Formula	Case	Functional	Remark	Result
amorphous Hf0.3333O0.6667	Ag atom occupying a Hf site, site-mean value, Fermi energy at the valence band edge, chemical potentials from face-centered cubic silver and hexagonal close-packed hafnium	r2SCAN	the same calculation in HSE06 failed its lab check; a learned potential made the glass	defect formation enthalpy in charge state 0 12.63 eV; defect formation enthalpy in charge state -1 13.15 eV; defect formation enthalpy in charge state -2 14.37 eV; defect formation enthalpy in charge state -3 16.13 eV
amorphous Ta93Al7 oxide	-	r2SCAN	a learned potential made the glass	static dielectric constant 18.526
amorphous Al2O3-doped HfO2 (10.5 mol% Al2O3)	-	r2SCAN+rVV10	a learned potential made the glass; this method failed its lab check; its conductivities tend to be low	100 K thermal conductivity by the Allen-Feldman (AF) method 0.402 W/m·K; 150 K thermal conductivity by the Allen-Feldman (AF) method 0.568 W/m·K; 200 K thermal conductivity by the Allen-Feldman (AF) method 0.699 W/m·K; 250 K thermal conductivity by the Allen-Feldman (AF) method 0.797 W/m·K; 400 K thermal conductivity by the Allen-Feldman (AF) method 0.959 W/m·K; 500 K thermal conductivity by the Allen-Feldman (AF) method 1.01 W/m·K
amorphous Zr54W28Al18	-	r2SCAN	a learned potential made the glass	harmonic cV at 500 K 0.231 J g⁻¹ K⁻¹; harmonic cV at 600 K 0.233 J g⁻¹ K⁻¹
amorphous Al51Si25Zr24 oxide	-	r2SCAN+rVV10	a learned potential made the glass	average Born effective charge of Al 2.87 e; average Born effective charge of O -1.95 e; average Born effective charge of Si 3.32 e; average Born effective charge of Zr 4.59 e
amorphous Mg60Ni21Al19	-	r2SCAN	a learned potential made the glass; this method failed its lab check	thermal conductivity at 300 K 8.62 W/m·K; ke (T = 300 K) 7.94 W/m·K; phonon contribution to the thermal conductivity at 300 K 0.68 W/m·K
amorphous Fe56B27Ge11C6	-	r2SCAN	a learned potential made the glass	mass density (ρ) 7.014 g cm⁻³; mean coordination number (MCN) 10.98; bond length (mean) 2.390 Å; formation energy per atom 0.107 eV/atom
amorphous Nb2O5-GeO2-Ga2O3 (40 mol% GeO2 and 11.2 mol% Ga2O3, balance Nb2O5)	-	r2SCAN	a learned potential made the glass	static dielectric constant 15.503